compound & space group & method & remark & result \\
\hline
Ag$_{2}$HgSiS$_{4}$ & I-42m & optPBE-vdW & - & harmonic average of the effective mass of holes over crystal directions 1.188 m_0 \\
ordered Mg$_{0.25}$Cd$_{0.75}$Se$_{0.25}$Te$_{0.25}$S$_{0.5}$ & Amm2 & PBEsol & - & harmonic average of the effective mass of holes over crystal directions 0.309 m_0; Voigt–Reuss–Hill shear modulus 15.25 GPa; Hill Young's modulus E$_{H}$ 41.65 GPa; largest normal-mode wavenumber at the simulation cell's Brillouin-zone center 339.6 cm^-1; enthalpy of mixing ΔH$_{mix}$ from the Amm2 end members MgCd$_{3}$SeTe$_{3}$ and MgCd$_{3}$SeS$_{3}$ 28.33 meV/atom; Poisson's ratio from the Hill-averaged bulk and shear moduli 0.365 \\
LuGaAl$_{2}$S$_{6}$ & R3m & r2SCAN+D3(BJ)-ATM & - & harmonic average of the effective mass of holes over crystal directions 0.703 m_0 \\
AcScSeO6 & P312 & r2SCAN & - & harmonic average of the effective mass of holes over crystal directions 1.393 m_0 \\
ZnAl$_{4}$As$_{4}$S & R3m & r2SCAN+rVV10 & - & harmonic average of the effective mass of holes over crystal directions 0.338 m_0 \\
CdHgSSe & P3m1 & AK13 & - & harmonic average of the effective mass of holes over crystal directions 0.321 m_0 \\
CdHfN2 & I-42d & HSE06 & doubtful & harmonic average of the effective mass of holes over crystal directions 0.970 m_0 \\
CdTl$_{2}$Cl$_{2}$ & I4/mmm & PBEsol & - & harmonic average of the effective mass of holes over crystal directions 0.516 m_0 \\
BaSrLuBiO6 & F-43m & OFR2 & doubtful & harmonic average of the effective mass of holes over crystal directions 0.914 m_0 \\
NaBiHf$_{2}$O$_{6}$ & R3 & PBEsol & - & harmonic average of the effective mass of holes over crystal directions 2.541 m_0; Voigt–Reuss–Hill shear modulus 69.57 GPa; Hill Young's modulus E$_{H}$ 175.5 GPa; elastic stiffness c11 235.5 GPa; elastic stiffness c12 94.96 GPa \\
NbVO$_{5}$ & Ama2 & HLE16 & doubtful & harmonic average of the effective mass of holes over crystal directions 4.151 m_0 \\
Cs$_{3}$TaSe$_{2}$Po$_{2}$ & Fmm2 & r2SCAN & - & harmonic average of the effective mass of holes over crystal directions 1.206 m_0; Voigt–Reuss–Hill shear modulus 3.85 GPa; Hill Young's modulus E$_{H}$ 10.39 GPa; Poisson's ratio from the Hill-averaged bulk and shear moduli 0.348; v$_{L}$ (polycrystal) 1.805 km s⁻¹ \\
Ca3ZnO4 & Pm & LMBJ & doubtful & harmonic average of the effective mass of holes over crystal directions 1.984 m_0 \\
Rb$_{3}$Ag$_{3}$Sb$_{2}$ & R-3m & PBEsol & - & harmonic average of the effective mass of holes over crystal directions 0.648 m_0; Voigt–Reuss–Hill shear modulus 9.02 GPa; Hill Young's modulus E$_{H}$ 23.52 GPa; elastic stiffness c11 33.56 GPa; elastic stiffness c12 11.96 GPa; elastic stiffness c13 12.95 GPa \\
Pb5S2Se3 & I4/mmm & PBEsol & doubtful: the gap is so narrow that the bands may be inverted & harmonic average of the effective mass of holes over crystal directions 0.102 m_0 \\
PbGaAlSe4 & P4/nbm & revTPSS & - & harmonic average of the effective mass of holes over crystal directions 0.402 m_0 \\
CsSnCl3 & I4/mcm & SCAN+rVV10 & - & harmonic average of the effective mass of holes over crystal directions 0.129 m_0 \\
Sr$_{2}$RuH$_{6}$ & Fm-3m & r2SCAN & doubtful & harmonic average of the effective mass of holes over crystal directions 6.198 m_0 \\
Al4SnSb2Te & I-42m & r2SCAN & - & harmonic average of the effective mass of holes over crystal directions 0.209 m_0; largest normal-mode wavenumber at the simulation cell's Brillouin-zone center 339.8 cm^-1 \\
Cs$_{2}$Mg$_{2}$Si$_{2}$O$_{7}$ & P-31m & PBEsol & doubtful & harmonic average of the effective mass of holes over crystal directions 1.056 m_0 \\
LiHfRhPb & F-43m & LDA & - & harmonic average of the effective mass of holes over crystal directions 0.572 m_0 \\
BaSrTiS$_{4}$ & P2$_{1}$/m & PBEsol & doubtful & harmonic average of the effective mass of holes over crystal directions 1.066 m_0 \\
AgBaIrH$_{6}$ & F-43m & revTPSS & - & harmonic average of the effective mass of holes over crystal directions 1.227 m_0 \\
BaMgSbH & P3m1 & optB88-vdW & - & harmonic average of the effective mass of holes over crystal directions 0.481 m_0 \\